the Al-terminated RuAl(100) surface with one Al atom at 5.8 Å depth replaced by In was studied in RPBE on rescaled rev-vdW-DF2 geometries (remark: the same calculation in rev-vdW-DF2 missed its lab check on pure metals), where its substitution energy (In taken from gaseous InH3 minus 3/2 H2, Al returned to solid Al) equals 0.44 eV.